monoclinic Sc₆Bi₂SbS₃ [C2/m]; AM05; ΔHf: -1.34 eV/atom
orthorhombic HfTaB₄ [Pmmm]; r²SCAN; ΔHf: -0.88 eV/atom
tetragonal ScRhAu₂ [P4/mmm]; TM; ΔHf: -0.66 eV/atom
orthorhombic TaV₂MoP₄ [Pmm2]; PBEsol; ΔHf: -0.90 eV/atom
trigonal RbNaZn₂As₂ [P-3m1]; r²SCAN; ΔHf: -0.56 eV/atom
trigonal Sn₃PtS₆Se₂ [P3m1]; PET-OMat-S+D3(BJ) (machine-learned potential); ΔHf: -0.48 eV/atom
IrTeI [P3m1]; r2SCAN+D3(BJ); ΔHf: -0.34 eV/atom
monoclinic In₄Se₃S₃ [Cm]; HSE06+D3(BJ); ΔHf: -0.71 eV/atom
NiPt2Cu [Pmmm]; HSE06; ΔHf: -0.28 eV/atom
rhombohedral Ga₂In₂AsSb₃ [R3m]; LAK (remark: doubtful: it includes the strain energy of another functional's geometry); ΔHf: -0.26 eV/atom
SrLiN [I4mm]; HSE06; ΔHf: 0.04 eV/atom
trigonal TaPt₂SSe₅ [P3m1]; rVV10; ΔHf: -0.47 eV/atom
monoclinic Ac₄N₂Se₂O [Cm]; r²SCAN; ΔHf: -2.17 eV/atom
tetragonal CdZnTe₂ [I-42d]; PET-MAD-S 1.6 (machine-learned potential); ΔHf: -0.59 eV/atom
Sn3Si5GeC3 [Cm]; SG4; ΔHf: 0.39 eV/atom
tetragonal Hf₃ZrCN₃ [I4mm]; TPSS (remark: doubtful: it includes the strain energy of another functional's geometry); ΔHf: -1.71 eV/atom